Simulation summary

decomposition of surface-bound MoCl4 to surface-bound MoCl3 and Cl on Mo(110) with 5.3 coadsorbed H atoms per nm², supercell area of 1.12 nm² | harmonic transition-state theory on RPBE//rev-vdW-DF2 (remark: the barrier may be too low, as DFT didn't follow the whole path; may be too fast, as any rise to the separated fragments isn't counted) | log10 of the reactive sticking coefficient at 300 °C, neglecting site blocking by the layer: 0.0
dissociation of SiH2I2* into SiHI2* and H* on the Si-terminated (112) surface of tetragonal MoSi2 precovered with 16.9 Si/nm², supercell area of 1.24 nm² | harmonic transition-state theory on optB88-vdW//rev-vdW-DF2 (remark: the same calculation in rev-vdW-DF2 missed its lab check on clean surfaces' barriers; the layer has a lower arrangement that the search missed; the surface itself rearranges; counts from the reactant's rearranged layer; a lower path, on which other bonds change too, may exist) | log₁₀ of the surface reaction probability per collision from the gas phase at 300 °C: -0.2
reaction Rh(acac)(cod)* → Rh(CH3C(O)CHC(CH2)O)(cod)* + H* on Rh(111) precovered with 5.7 NH per nm², 1.57 nm² cell, acac: acetylacetonate, cod: 1,5-cyclooctadiene | harmonic transition-state theory on optB88-vdW//rev-vdW-DF2 (remark: the same calculation in rev-vdW-DF2 missed its lab check on clean surfaces' barriers; any barrier to entering the layer is left out; may be too fast, as any rise to the separated fragments isn't counted) | log10 of the reactive sticking coefficient at 300 °C, neglecting site blocking by the layer: -7.1
reaction Ru(PhEt)(chd)* → Ru(cyclo[CH2CHCHCHCHCH])(PhEt)* + H* on Ru(0001) precovered with 10.1 H per nm², 1.59 nm² cell, PhEt: ethylbenzene, chd: 1,3-cyclohexadiene | harmonic transition-state theory on r2SCAN+rVV10//rev-vdW-DF2 (remark: the same calculation in rev-vdW-DF2 missed its lab check on clean surfaces' barriers; the search may have missed a lower arrangement of the layer; any barrier to entering the layer is left out; may be too fast, as any rise to the separated fragments isn't counted) | log10 of the reactive sticking coefficient at 300 °C, neglecting site blocking by the layer: 0.0
surface reaction HCOOH_ads → HCO_ads + OH_ads on Ir(111) with a F precoverage of 11.6 × 10¹⁴ atoms/cm², supercell area of 1.03 nm² | harmonic transition-state theory on RPBE//rev-vdW-DF2 (remark: any barrier to entering the layer is left out) | log10 of the reactive sticking coefficient at 300 °C, neglecting site blocking by the layer: -7.2
Al(CH3)3_ad → Al(CH3)2_ad + CH3_ad on CuAl2(001) (θ phase, Al-terminated, 4.1 preadsorbed CH3/nm²), supercell area of 1.46 nm² | harmonic transition-state theory on r2SCAN+rVV10//rev-vdW-DF2 (remark: the same calculation in rev-vdW-DF2 missed its lab check on clean surfaces' barriers; the saddle has no imaginary mode on a rigid slab; the surface itself rearranges; may be too fast, as any rise to the separated fragments isn't counted) | log10 of the reactive sticking coefficient at 300 °C, neglecting site blocking by the layer: 0.0
reaction Al(C2H5)3* → Al(C2H5)2* + C2H5* on Al/Ni-terminated NiAl(110) precovered with 6.4 Cl per nm², supercell area of 0.94 nm² | harmonic transition-state theory on RPBE//rev-vdW-DF2 (remark: the layer rearranges into a higher form than its reference, and a lower one may exist; the search may have missed a lower arrangement of the layer; may be too fast, as any rise to the separated fragments isn't counted) | log10 of the reactive sticking coefficient at 300 °C, neglecting site blocking by the layer: -20.6